Calculated properties

Calculations on 6H-perovskite Ba₃InIr₂O₉ with r2SCAN (remark: the magnetic order is undecided) yield a net magnetization of 0.0 Bohr magnetons per atom. With HSE06, we obtain for Al₂CTe [#122] a calculated E_g of 1.4 eV. Calculations on the (100) face of Ta₂PtSe₇ (tantalum platinum selenide) [#12] with r2SCAN+rVV10 yield a work function φ of 5.2 eV. With r2SCAN, we obtain for CsCl-type TiTc(111) a work function φ of 3.9 eV. With r2SCAN, we obtain for Bi₂Te₂O₇ [#12] a formation energy from the elements of -1.2 eV/atom. With revTPSS, we obtain for V₅Se₈ (vanadium selenide) [#12] a volume per atom of 19 Å3/atom. Calculations on Mg₂ZnS₃ (magnesium zinc sulfide) [#36] with r2SCAN+rVV10 yield a weighted surface energy of the Wulff shape of 0.76 J m-2, a largest {hkl} Wulff area fraction of 25 %, a Wulff shape flatness of 1.02 and an energy of formation for a particle 5 nanometres in size of -1.281 eV/atom. Calculations on HgAu₄Ge₂S₇ [#9] with DD-RSH-CAM with spin-orbit coupling yield a calculated E_g of 2.1 eV. Calculations on intermetallic Y₂Sc₃Rh₂(001) [#12] with r2SCAN yield a work function φ of 3.0 eV. Calculations on Ba₃NF₃ [#11] with the study of doping limits (r2SCAN, against HSE06's band edges) yield an n-type dopability limit below the conduction-band minimum (CBM) of 0.58 eV, an E_pin(p-type) − E_VBM of 1.09 eV and a larger of the doping-limit offsets E_C − E_lim(n) and E_lim(p) − E_V of 1.09 eV. With r2SCAN+rVV10, for its lowest face, we obtain for K₂HgTe₂ (potassium mercury telluride) [#72] a surface formation energy per unit area of 0.21 J m-2 and a surface IP of 4.15 eV. Calculations on TiV2S3 [Pnma] (no spin) with r2SCAN yield a ρ_calc of 4.79 g/cm³, a cohesive energy E_c of 5.05 eV/atom and a D(E_F) of 0.331 per eV per atom. Calculations on TaSn2 [P6222] (elements: metals) with r2SCAN yield a minimum anti-site pair energy of 1.85 eV. With r2SCAN, we obtain for BaMo₃Te₃ (barium molybdenum telluride) [#176] a net magnetization of 0.0 Bohr magnetons per atom. With r2SCAN, we obtain for the (111) surface of Ba3RuO6 [P21/c] a surface energy per unit area of 0.5 J m-2. With r2SCAN+rVV10, we obtain for N₂S₃O₅(010) [#14] a surface energy per unit area of 0.1 J m-2. Calculations on B2 TiRu with r2SCAN, Reuss's bound at 300 K yield a B_R (300 K, r2SCAN) of 223.7 GPa. Calculations on Fe2AlO4 spinel [Fd-3m] with r2SCAN yield a maximum on-site magnetic moment of 3.75 μ_B, a spontaneous magnetization of 1.49 T, a Fermi-level spin polarization magnitude of 100 % and an energetic preference for ferromagnetism over the lowest-lying alternative ordering of 22 meV per magnetic atom. With r2SCAN, we obtain for the (114) face of Pd₇InGe₂ (palladium indium germanide) [#139] a surface energy per unit area of 1.3 J m-2. With HSE06, we obtain for PtGeTe [#198] a calculated minimum direct energy gap of 0.89 eV and a calculated SOC-corrected band gap of 0.54 eV. With HSE06, we obtain for Cu2InAlTe4 [I-4] a calculated minimum direct energy gap of 1.55 eV and a calculated SOC-corrected band gap of 1.31 eV. With r2SCAN, we obtain for MgZr₃₀Sn₁₈Si₅ (magnesium zirconium tin silicide) [#166] a G-modulus of 75 GPa and an E-modulus of 185 GPa. Calculations on Zr₆AlTe₂ (zirconium aluminum telluride) [#189] with r2SCAN yield a G-modulus of 49 GPa and an E-modulus of 129 GPa. Calculations on AgCdInS₃ (silver cadmium indium sulfide) [#122] with the Wannier-Mott model (on r2SCAN's masses and permittivity) (remark: by the Wannier-Mott model) yield a calculated exciton binding energy E_b accounted for in the optical band gap of 0.04 eV.